First-principles data

HSE06 hybrid DFT gives substitutional Zn on an Al site near the amorphous Al2O3/amorphous InGa3Zn2O8 interface (a-Al2O3 side, 0.2 Å from interface 2, site with 4 O nearest neighbors) (remark: one site in one model; involves a charge at which the stack's own anions bond to each other; this method missed its lab check) an Et − Ev (+1/-1), a-InGa3Zn2O8 of 1.47 eV, a trap level (+1/-1) below EC of a-InGa3Zn2O8 of 1.39 eV, an Et − Ev (+1/-1), a-Al2O3 of 1.10 eV and a trap level (+1/-1) below EC of a-Al2O3 of 4.33 eV.
r2SCAN meta-GGA predicts that O interstitial near the amorphous HfO2/amorphous InGa3Zn2O8 interface (0.7 Å from interface 1 in a-HfO2, bonded to 2 O for q = +2 and to 2 Hf + 2 Zn for q = -2) (remark: one site in one model; the glass itself may hold the carrier; includes a wider rearrangement of the stack; not converged with the cell's size; the same calculation in HSE06 missed its lab check) has an Et − Ev (+1/0), a-InGa3Zn2O8 of 0.58 eV and an Et − Ev (0/-2), a-InGa3Zn2O8 of 1.00 eV.